| Crystal | Symmetry | Case | Method | Remark | Result |
|---|---|---|---|---|---|
| Au | #225 | zinc substitutional | r²SCAN | the same calculation in PBEsol missed its lab check | triply degenerate eigenvalue of the elastic dipole tensor (> 0 for dilatation of the crystal) -3.1 eV |
| diamond cubic Si | Fd-3m | interstitial vanadium (V, which isn't a vacancy), in its lowest form at each charge | r²SCAN | - | triply degenerate eigenvalue of the elastic dipole tensor (q = +2, EF = Ev, > 0 for dilatation of the crystal) 4.6 eV |